We ran PBEsol with spin–orbit coupling on YHf2N3 (P-3m1) and found that its ħω_p,a is 6.9 eV and its plasma energy along the c axis is 6.8 eV. We ran PBEsol on GdSn$_2$ (Cmcm, no. 63) and found that its spin-resolved plasma frequency ω$_p$ (each spin) is 2.8 eV, its per-spin electronic density of states D(E$_F$) is 0.24 per eV per atom, its EPC constant λ (each spin) is 0.37 and its λ$_{tr}$ (each spin) is 0.38. We ran r2SCAN on NdPdGa (Pnma, no. 62) and found that its ħω_p,a is 3.4 eV, its ħω_p,b is 3.6 eV and its plasma energy along the c axis is 2.8 eV. When Ni$_2$Pd (I4/mmm, no. 139) is calculated with PBEsol, the spin-resolved plasma frequency (majority channel) is 5.0 eV, the density of states at the Fermi energy in the majority spin channel is 0.18 per eV per atom, the electron-phonon coupling strength in the majority-spin channel is 0.087, the spin-resolved λ$_{tr}$ for the majority channel is 0.075, the minority-spin plasma energy is 4.4 eV and the minority-spin density of states at the Fermi level is 1.64 per eV per atom. We ran PBEsol with spin–orbit coupling on La$_3$RhIn$_3$Sn$_2$ (P$\bar{6}$2m, no. 189) and found that its ħω_p,a is 2.1 eV and its plasma energy along the c axis is 2.8 eV. When CaPdAl (Pbcm, no. 57) is calculated with r2SCAN, the ω$_p$ is 3.8 eV, the rms electron speed at E$_F$ is 0.58 ×10⁶ m/s, the ħω_ln is 17 meV, the coupling-weighted RMS phonon energy is 21 meV, the electron-phonon coupling constant λ times mean square phonon energy is 110 meV² and the phonon energy at which the cumulative electron-phonon coupling λ(ω) reaches half its total is 16 meV. When Sc$_2$Pt (Pnma, no. 62) is calculated with PBEsol with spin–orbit coupling, the ω$_p$ is 1.8 eV, the rms electron speed at E$_F$ is 0.15 ×10⁶ m/s, the spin-summed density of states at the Fermi energy is 1.15 per eV per atom, the λ$_{ep}$ is 0.50, the electron–phonon transport coupling constant λ$_{tr}$ is 0.50 and the phonon energy at which the cumulative transport electron-phonon coupling reaches half its total is 12 meV. When Sc$_4$Rh$_7$Ge$_6$ (Im$\bar{3}$m, no. 229) is calculated with r2SCAN, the ω$_p$ is 2.9 eV, the rms electron speed at E$_F$ is 0.32 ×10⁶ m/s, the ħω_ln is 19 meV, the coupling-weighted RMS phonon energy is 21 meV, the electron-phonon coupling constant λ times mean square phonon energy is 130 meV² and the phonon energy at which the cumulative electron-phonon coupling λ(ω) reaches half its total is 19 meV. When Nb2MoSn (P42/mmc) is calculated with PBEsol with spin–orbit coupling, the ħω_p,a is 2.2 eV and the plasma energy along the c axis is 2.3 eV. We ran r2SCAN on CaNiGe (P4/nmm, no. 129) and found that its ω$_p$ is 4.2 eV, its rms electron speed at E$_F$ is 0.43 ×10⁶ m/s, its ħω_ln is 13 meV, its coupling-weighted RMS phonon energy is 16 meV, its electron-phonon coupling constant λ times mean square phonon energy is 120 meV² and its phonon energy at which the cumulative electron-phonon coupling λ(ω) reaches half its total is 11 meV. We ran PBEsol with spin–orbit coupling on YAgSb$_2$ (P4/nmm, no. 129) and found that its ħω_p,a is 5.0 eV and its plasma energy along the c axis is 2.5 eV. We ran PBEsol with spin–orbit coupling on Au4Al3 (I4/mmm) and found that its ω$_p$ is 4.5 eV, its rms electron speed at E$_F$ is 0.95 ×10⁶ m/s, its spin-summed density of states at the Fermi energy is 0.14 per eV per atom, its λ$_{ep}$ is 0.32, its electron–phonon transport coupling constant λ$_{tr}$ is 0.37 and its phonon energy at which the cumulative transport electron-phonon coupling reaches half its total is 4.9 meV. We ran r2SCAN on alpha-Ce and found that its ω$_p$ is 4.6 eV, its rms electron speed at E$_F$ is 0.37 ×10⁶ m/s, its spin-summed density of states at the Fermi energy is 1.53 per eV per atom, its λ$_{ep}$ is 0.25, its electron–phonon transport coupling constant λ$_{tr}$ is 0.33 and its phonon energy at which the cumulative transport electron-phonon coupling reaches half its total is 10 meV. When Nb$_3$B$_4$ (Immm, no. 71) is calculated with r2SCAN, the ω$_p$ is 5.8 eV, the rms electron speed at E$_F$ is 0.71 ×10⁶ m/s, the spin-summed density of states at the Fermi energy is 0.27 per eV per atom, the λ$_{ep}$ is 0.35, the electron–phonon transport coupling constant λ$_{tr}$ is 0.36 and the phonon energy at which the cumulative transport electron-phonon coupling reaches half its total is 30 meV. We ran PBEsol with spin–orbit coupling on ullmannite-type PdSbS (P2$_1$3, no. 198) and found that its ω$_p$ is 2.6 eV, its rms electron speed at E$_F$ is 0.32 ×10⁶ m/s, its spin-summed density of states at the Fermi energy is 0.50 per eV per atom, its λ$_{ep}$ is 0.40, its electron–phonon transport coupling constant λ$_{tr}$ is 0.39 and its phonon energy at which the cumulative transport electron-phonon coupling reaches half its total is 17 meV. When Ta$_4$NbRh (Cmmm, no. 65) is calculated with r2SCAN, the ω$_p$ is 5.0 eV, the rms electron speed at E$_F$ is 0.57 ×10⁶ m/s, the ħω_ln is 17 meV, the coupling-weighted RMS phonon energy is 19 meV, the electron-phonon coupling constant λ times mean square phonon energy is 95 meV² and the phonon energy at which the cumulative electron-phonon coupling λ(ω) reaches half its total is 18 meV. When AgSe2 (Pnnm) is calculated with r2SCAN, the ω$_p$ is 4.6 eV, the rms electron speed at E$_F$ is 0.65 ×10⁶ m/s, the spin-summed density of states at the Fermi energy is 0.45 per eV per atom, the λ$_{ep}$ is 0.55, the electron–phonon transport coupling constant λ$_{tr}$ is 0.62 and the phonon energy at which the cumulative transport electron-phonon coupling reaches half its total is 8.3 meV. When Cu$_3$Si (Imm2, no. 44) is calculated with r2SCAN, the ω$_p$ is 7.3 eV, the rms electron speed at E$_F$ is 1.00 ×10⁶ m/s, the spin-summed density of states at the Fermi energy is 0.24 per eV per atom, the λ$_{ep}$ is 0.29, the electron–phonon transport coupling constant λ$_{tr}$ is 0.31 and the phonon energy at which the cumulative transport electron-phonon coupling reaches half its total is 19 meV. When BaPd$_2$P$_2$ (P4/mmm, no. 123) is calculated with r2SCAN, the ħω_p,a is 4.9 eV and the plasma energy along the c axis is 3.5 eV. We ran r2SCAN on Ca$_3$PtAl$_3$Ge$_2$ (P$\bar{6}$2m, no. 189) and found that its ħω_p,a is 3.5 eV and its plasma energy along the c axis is 2.9 eV. When Nb$_4$GaC$_2$ (R$\bar{3}$m, no. 166) is calculated with r2SCAN, the ω$_p$ is 4.4 eV, the rms electron speed at E$_F$ is 0.49 ×10⁶ m/s, the spin-summed density of states at the Fermi energy is 0.45 per eV per atom, the λ$_{ep}$ is 0.46, the electron–phonon transport coupling constant λ$_{tr}$ is 0.48 and the phonon energy at which the cumulative transport electron-phonon coupling reaches half its total is 22 meV. When MgCuAl2 (Cmcm) is calculated with r2SCAN, the ω$_p$ is 6.5 eV, the rms electron speed at E$_F$ is 1.01 ×10⁶ m/s, the spin-summed density of states at the Fermi energy is 0.26 per eV per atom, the λ$_{ep}$ is 0.26, the electron–phonon transport coupling constant λ$_{tr}$ is 0.24 and the phonon energy at which the cumulative transport electron-phonon coupling reaches half its total is 29 meV. We ran r2SCAN on Sc4As3Se (Cmmm) and found that its ω$_p$ is 3.8 eV, its rms electron speed at E$_F$ is 0.69 ×10⁶ m/s, its ħω_ln is 24 meV, its coupling-weighted RMS phonon energy is 26 meV, its electron-phonon coupling constant λ times mean square phonon energy is 110 meV² and its phonon energy at which the cumulative electron-phonon coupling λ(ω) reaches half its total is 27 meV. When NiSbSe (P213) is calculated with PBEsol with spin–orbit coupling, the ω$_p$ is 3.1 eV, the rms electron speed at E$_F$ is 0.37 ×10⁶ m/s, the spin-summed density of states at the Fermi energy is 0.49 per eV per atom, the λ$_{ep}$ is 0.26, the electron–phonon transport coupling constant λ$_{tr}$ is 0.26 and the phonon energy at which the cumulative transport electron-phonon coupling reaches half its total is 16 meV. We ran r2SCAN on HoTe$_3$ (Cmcm, no. 63) and found that its ω$_p$ is 5.9 eV, its rms electron speed at E$_F$ is 1.47 ×10⁶ m/s, its spin-summed density of states at the Fermi energy is 0.19 per eV per atom, its λ$_{ep}$ is 0.61, its electron–phonon transport coupling constant λ$_{tr}$ is 0.95 and its phonon energy at which the cumulative transport electron-phonon coupling reaches half its total is 9.8 meV. We ran PBEsol with spin–orbit coupling on Hf$_2$V$_3$Ni (R$\bar{3}$m, no. 166) and found that its ω$_p$ is 3.1 eV, its rms electron speed at E$_F$ is 0.24 ×10⁶ m/s, its spin-summed density of states at the Fermi energy is 0.94 per eV per atom, its λ$_{ep}$ is 0.54, its electron–phonon transport coupling constant λ$_{tr}$ is 0.55 and its phonon energy at which the cumulative transport electron-phonon coupling reaches half its total is 22 meV. When TiTaN (P3m1, no. 156) is calculated with PBEsol with spin–orbit coupling, the ω$_p$ is 3.0 eV, the rms electron speed at E$_F$ is 0.41 ×10⁶ m/s, the ħω_ln is 25 meV, the coupling-weighted RMS phonon energy is 38 meV, the electron-phonon coupling constant λ times mean square phonon energy is 290 meV² and the phonon energy at which the cumulative electron-phonon coupling λ(ω) reaches half its total is 23 meV. We ran PBEsol with spin–orbit coupling on MnP-type PtGe (Pnma, no. 62) and found that its ħω_p,a is 4.0 eV, its ħω_p,b is 4.4 eV and its plasma energy along the c axis is 3.9 eV. We ran r2SCAN on PdAg$_7$ (Fm$\bar{3}$m, no. 225) and found that its ω$_p$ is 6.6 eV, its rms electron speed at E$_F$ is 1.21 ×10⁶ m/s, its ħω_ln is 12 meV, its coupling-weighted RMS phonon energy is 14 meV, its electron-phonon coupling constant λ times mean square phonon energy is 18 meV² and its phonon energy at which the cumulative electron-phonon coupling λ(ω) reaches half its total is 14 meV. We ran PBEsol with spin–orbit coupling on PdTeI (P42/mmc) and found that its ω$_p$ is 3.8 eV, its rms electron speed at E$_F$ is 0.69 ×10⁶ m/s, its spin-summed density of states at the Fermi energy is 0.34 per eV per atom, its λ$_{ep}$ is 0.47, its electron–phonon transport coupling constant λ$_{tr}$ is 0.55 and its phonon energy at which the cumulative transport electron-phonon coupling reaches half its total is 8.5 meV. When YNi$_4$Si (Cmmm, no. 65) is calculated with r2SCAN, the ω$_p$ is 4.4 eV, the rms electron speed at E$_F$ is 0.42 ×10⁶ m/s, the ħω_ln is 21 meV, the coupling-weighted RMS phonon energy is 24 meV, the electron-phonon coupling constant λ times mean square phonon energy is 160 meV² and the phonon energy at which the cumulative electron-phonon coupling λ(ω) reaches half its total is 20 meV. We ran r2SCAN on Y$_3$Ni$_6$Al$_2$ (Im$\bar{3}$m, no. 229) and found that its ω$_p$ is 2.2 eV, its rms electron speed at E$_F$ is 0.24 ×10⁶ m/s, its ħω_ln is 19 meV, its coupling-weighted RMS phonon energy is 22 meV, its electron-phonon coupling constant λ times mean square phonon energy is 130 meV² and its phonon energy at which the cumulative electron-phonon coupling λ(ω) reaches half its total is 19 meV.